Computed values

FeNiBeSi [P4/nmm] by GGA-PBE -> formation energy -0.51 eV per atom
F5ThTl [P21/m] by r²SCAN -> formation energy -3.73 eV per atom
La2MgSb4 [Pccm] by r²SCAN -> formation energy -0.97 eV per atom
YNi3Ga2 [P6/mmm] by r²SCAN -> formation energy -0.55 eV per atom
CdPbSe2 [P63mc], no spin by r²SCAN+rVV10 -> formation energy -0.65 eV per atom
Cl3Cs3I2 [P4/mmm] by r²SCAN+rVV10 -> formation energy -1.72 eV per atom
Ti4AuZn3 [Im-3m] by GGA-PBE -> formation energy -0.20 eV per atom
IrKPt2S6 [C2/m] by r²SCAN -> formation energy -0.69 eV per atom